First-principles data

Compound & Symmetry & Functional & Result \\
\hline
Mg2ZnHgSe4 & No. 8 & r²SCAN & elastic Debye temperature 216.1 K \\
Sc4P3N & No. 221 & PET-OMat-S (machine-learned potential) & elastic Debye temperature 564.3 K \\
La3Pt3Ni & No. 44 & GGA-PBEsol & elastic Debye temperature 167.1 K \\
SbAsP6 & R3 & DFT-LDA & elastic Debye temperature 264.3 K \\
Mg2Al3GaO8 & No. 166 & HSE & elastic Debye temperature 784.1 K \\
La3NiIr2Zn3 & P-62m & PET-OMat-S (machine-learned potential) & elastic Debye temperature 211.7 K \\
Rb2PdPtO4 & No. 38 & GGA-PBEsol & elastic Debye temperature 188.9 K \\
BaZnSeS & P2/m & GGA-PBEsol & elastic Debye temperature 194.8 K; hole mass (harmonic mean over directions) 0.692 m_e; highest zone-centre vibration of the computed cell 307.4 cm⁻¹ \\
Ba4SbBiO & I4mm & GGA-PBEsol & elastic Debye temperature 180.5 K \\
Cu6Zn5Al & No. 65 & GGA-PBEsol & elastic Debye temperature 347.4 K \\
NaAgPbSe2 & No. 13 & SevenNet-l3i5 (machine-learned potential) & elastic Debye temperature 126.2 K \\
La2AlSi & No. 26 & GGA-PBEsol & elastic Debye temperature 269.4 K \\